First-principles data

Calculations on Sr4Ga2O7 (space group P21/c) with r2SCAN with the gap of HSE06, with independent particles yield a highest principal long-wave refractive index of 1.80 and an energy of the single oscillator that stands for its dispersion of 10.3 eV. Calculations on Zn2Si3O8 (space group P4332, cubic) with r2SCAN with the gap of HSE06, with independent particles yield a highest principal long-wave refractive index of 1.75 and an energy of the single oscillator that stands for its dispersion of 13.5 eV. With r2SCAN with the gap of HSE06, with independent particles, we obtain for Ti3GeO8 (space group P2/m, monoclinic) a highest principal long-wave refractive index of 2.44 and an energy of the single oscillator that stands for its dispersion of 7.0 eV. Calculations on In2Zn3S6 (space group R3, rhombohedral) with r2SCAN+rVV10 with the gap of HSE06, with independent particles yield a highest principal long-wave refractive index of 2.35 and an energy of the single oscillator that stands for its dispersion of 6.4 eV. With r2SCAN with the gap of HSE06, with independent particles, we obtain for AlSiCN (space group P3m1, trigonal) a highest principal long-wave refractive index of 2.26 and an energy of the single oscillator that stands for its dispersion of 9.0 eV. With r2SCAN+rVV10 with the gap of HSE06, with independent particles, we obtain for tetragonal thallium indium ditelluride a highest principal long-wave refractive index of 3.45 and an energy of the single oscillator that stands for its dispersion of 3.6 eV. With r2SCAN with the gap of HSE06, with independent particles, we obtain for ZnMg3Te4 (space group P-43m, cubic) a highest principal long-wave refractive index of 2.36 and an energy of the single oscillator that stands for its dispersion of 5.6 eV. Calculations on alpha-strontium metasilicate (space group C2/c, monoclinic) with r2SCAN with the gap of HSE06, with independent particles yield a highest principal long-wave refractive index of 1.63 and an energy of the single oscillator that stands for its dispersion of 13.1 eV. Calculations on SnTi3Y4O14 (space group R-3m, rhombohedral) with r2SCAN with the gap of HSE06, with independent particles yield a highest principal long-wave refractive index of 2.12 and an energy of the single oscillator that stands for its dispersion of 8.4 eV. Calculations on Ti2CaSrO6 (space group Cmcm, orthorhombic) with r2SCAN with the gap of HSE06, with independent particles yield a highest principal long-wave refractive index of 2.25 and an energy of the single oscillator that stands for its dispersion of 7.2 eV. With r2SCAN with the gap of HSE06, with independent particles, we obtain for Al2Mo3O12 (space group Pbcn) a highest principal long-wave refractive index of 1.89 and an energy of the single oscillator that stands for its dispersion of 8.5 eV. Calculations on huanzalaite (magnesium tungstate) with r2SCAN+rVV10 with the gap of HSE06, with independent particles yield a highest principal long-wave refractive index of 2.15 and an energy of the single oscillator that stands for its dispersion of 8.5 eV. Calculations on Cd2GeTe4 (space group I-4, tetragonal) with r2SCAN+rVV10 with the gap of HSE06, with independent particles yield a highest principal long-wave refractive index of 3.10 and an energy of the single oscillator that stands for its dispersion of 3.5 eV. Calculations on Zn4TeSe3 (space group R3m, rhombohedral) with r2SCAN+rVV10 with the gap of HSE06, with independent particles yield a highest principal long-wave refractive index of 2.56 and an energy of the single oscillator that stands for its dispersion of 5.5 eV. Calculations on CaNb2O4 (space group Pbcm) (gap: G0W0) with r2SCAN with the gap of G₀W₀@r2SCAN, with independent particles yield a highest principal long-wave refractive index of 2.95 and an energy of the single oscillator that stands for its dispersion of 4.5 eV. With r2SCAN+rVV10 with the gap of HSE06, with independent particles, we obtain for silver thioarsenate (space group Pmn21, orthorhombic) a highest principal long-wave refractive index of 2.69 and an energy of the single oscillator that stands for its dispersion of 4.7 eV.